First-principles data

Within DD-r²SCANH, GaAl2N2As (space group P21) is found to have a theoretical bandgap energy of 3.46 eV.